First-principles data

- BaMnCoP₂ (space group Cmme): r2SCAN theoretical density 5.32 g/cc, signed distance to the hull of all other phases (positive above) 75 meV atom⁻¹, E_coh per atom 4.23 eV/atom, DOS at the Fermi level 0.31 per eV per atom
- Fe3VO6 (space group R-3): PBE+U theoretical density 5.00 g/cc
- MoNICl₂ (space group P1̄): r2SCAN+D4 theoretical density 3.73 g/cc, signed distance to the hull of all other phases (positive above) 89 meV atom⁻¹
- tetragonal Mn2RhSn (space group I-4m2): PBE theoretical density 9.05 g/cc, signed distance to the hull of all other phases (positive above) 96 meV atom⁻¹, E_coh per atom 4.32 eV/atom, DOS at the Fermi level 0.74 per eV per atom